Simulation summary

## MFM capacitor at V = 0 (film: Pca21 ZrO2 (001), both electrodes: Cu (111)), single-domain slab with 8 cation planes, fcc copper strained to fit it, atomically abrupt interfaces, polarization measured from the cubic fluorite structure
r2SCAN+rVV10 results
remark: not checked against measurements
out-of-plane electric field in the film (negative if it opposes the polarization): 1.9 MV/cm

## amorphous InGaZnO4 (cooled at 270 K/ps), Ga atom (neighbours O at 1.85, 1.87 and 1.93 Å; H at 1.57 Å; nearest metal Zn at 3.00 Å; 1.57 Å from the defect) at an O vacancy holding one H (charge -1; as H on metal; the missing O was bonded to 2 In, 1 Ga and 1 Zn; nearest metals In at 1.9 Å, Ga at 1.9 Å, Zn at 2.0 Å, In at 2.7 Å and Ga at 3.6 Å)
LAK ΔSCF on r2SCAN geometries results
remark: not checked against measurements; a learned potential made the glass; it may ionize in a larger cell; metals trap two of the electrons, and in HSE06 such forms are almost never as stable as charge +1; without the cell's charged background, about 0.2 eV higher per unit of positive charge
core-level Ga 2p binding-energy shift (relative to its element's mean in the defect-free film): 0.06 eV

## CH3I on Al/Ir-terminated IrAl(110)
r2SCAN+rVV10//rev-vdW-DF2 results
remark: the same calculation in rev-vdW-DF2 missed its lab check on binding energies
harmonic free energy of adsorption at 10 Pa (200 °C): 0.05 eV
harmonic free energy of adsorption at 10 Pa (300 °C): 0.28 eV
harmonic free energy of adsorption at 10 Pa (400 °C): 0.50 eV

## gas-phase dissociative electron attachment e⁻ + InMe(OH) → InMe + OH⁻
B2GP-PLYP-D3(BJ)//ωB97X-D3(BJ) results
remark: not checked against measurements
thermochemical threshold energy at 0 K: 0.68 eV

## Ca2GePd3 (R-3m, rhombohedral), geometry optimized at the r²SCAN level
r2SCAN + spin-orbit coupling results
mean Fermi velocity: 7.20 ×10⁵ m/s

## clean W(110) surface, C atom (in C5H5; bonded to H and 2 C, and to W of the surface; C-C 1.47 to 1.49 Å, C-surface W 2.14 Å; one of 2 alike) of the adsorbed product of the step RuCp2 → Ru(C5H5)* + C5H5*, 0.88 nm⁻² coverage
RPBE ΔSCF on r2SCAN+rVV10 geometries results
remark: its lab check passed, but had no case like this; the product may have lower forms
core-level C 1s binding energy (from the Fermi level, calibrated to one measured line): 283.68 eV

## SiH3Cl on an otherwise clean Mo(110) surface, non-dissociative adsorption, θ = 0.89 nm⁻²
r2SCAN+rVV10 results
remark: this method missed its lab check; at best metastable, as a reacted form is lower in r2SCAN+rVV10
adsorption energy (negative if bound): -2.84 eV

## 3C-carborundum (F-43m, cubic), Cl interstitial, at the global minimum of its migration energy profile
HSE06 results
remark: a rival form or path lies close; not checked against measurements
lowest principal value of the elastic dipole (positive if it expands the crystal) (charge +1, Fermi level at the valence band top): 10.0 eV
middle principal value of the elastic dipole (positive if it expands the crystal) (charge +1, Fermi level at the valence band top): 13.6 eV
highest principal value of the elastic dipole (positive if it expands the crystal) (charge +1, Fermi level at the valence band top): 51.6 eV